First-principles data

crystal & symmetry & case & theory & remark & result \\
\hline
orthorhombic RuNb$_5$SiGe & Pmm2 & 1/1 SL & HSE06 & - & average DOS within approximately ±0.4 eV of the Fermi level 0.368 states/eV per atom \\
orthorhombic SnAlPd$_2$ & Pmc2$_1$ & 1/1 SL & MACE-MPA-0 (machine-learned potential) & - & B$_0$ 96 GPa \\
Ti3Al & Pmmn & - & r2SCAN & - & average DOS within approximately ±0.4 eV of the Fermi level 0.927 states/eV per atom \\
monoclinic RuFeLa$_2$Ge$_2$ & P2$_1$/m & 2/2 SL & v2-sregTM & - & average DOS within approximately ±0.4 eV of the Fermi level 0.768 states/eV per atom \\
tetragonal AgTlS & P4/nmm & - & rev-vdW-DF2 & - & electron effective mass 0.16 m0 \\
tetragonal NiCrBaAs$_2$ & I$\bar{4}$m2 & - & SevenNet-0 (machine-learned potential) & doubtful: it relaxed to a cell whose proportions differ from the given one's by over 8% & B$_0$ 61 GPa \\
hexagonal MoNbC$_2$ & P6$_3$/mmc & - & vdW-DF & - & cell volume per atom 11.4 Å³ per atom \\
rhombohedral TaZrC$_2$ & R$\bar{3}$m & 1/1 SL & rev-vdW-DF2 & - & θ$_D$^el 643.2 K \\